First-principles data

Formula  Case  Theory  Remark  Result
aqueous [Cu(NH3)3(H2O)3]³⁺  octahedral, singlet  ωB97M-V/SMD//B3LYP-D4 with no outer waters  -  lowest Wiberg bond order of copper to ammonia nitrogen 0.37; highest Wiberg bond index between Cu and coordinated NH3 0.42; lowest Cu–OH2 Wiberg bond index 0.06; greatest Cu–Ow Wiberg index among the water ligands 0.22
a shorted capacitor of tetragonal (P4mm) PbTiO3 (001) between Cu(001) electrodes  16 cation planes thick, ending in TiO2 below and PbO above, fcc Cu strained to fit the film, abrupt single-domain model, polarized toward the top interface, reached by spontaneous reversal from the opposite polarity  r²SCAN+rVV10  not checked against measurements; the electrode is strained by up to 8.7%  out-of-plane lattice strain in the center of the film relative to bulk under the same in-plane strain -1.5 %
the gas-phase ligand exchange IrH(CO)4 + SiH3N(CH3)2 → Ir(N(CH3)2)(CO)4 + SiH4  -  ωB97M-V//ωB97X-D3(BJ)  not checked against measurements  ΔH_rxn at 298 K 147.3 kJ/mol; free enthalpy of reaction ΔrG at 100 °C and 1 bar 160.6 kJ/mol; free enthalpy of reaction ΔrG at 200 °C and 1 bar 164.4 kJ/mol; free enthalpy of reaction ΔrG at 300 °C and 1 bar 168.3 kJ/mol; free enthalpy of reaction ΔrG at 400 °C and 1 bar 172.2 kJ/mol
amorphous In-Ga-Zn oxide (In:Ga:Zn = 2:3:1)  O atom (neighbours Ga at 1.81 Å (which has 4 O), Ga at 1.85 Å (3 O), In at 2.24 Å (6 O); 3.26 Å from the defect) at an O vacancy (charge 0; the missing O was bonded to 1 In and 2 Ga; nearest metals Ga at 1.7 Å, Ga at 1.8 Å, In at 2.6 Å, In at 3.2 Å and Zn at 3.5 Å), 1 eV broadening, energy scale calibrated to ZnO's measured peak  LAK with a full core hole on r²SCAN geometries  such values missed their lab check; a learned potential made the glass  O K-edge absorption onset at a cross section of 0.25 Mb 532.13 eV; O K-edge XAS intensity-weighted average energy (IWAE, 528–548 eV) 538.65 eV; position of the 1st of 2 absorption peaks at the O K edge 534.1 eV; E_peak (O K-edge XAS, 2nd of 2 peaks) 537.0 eV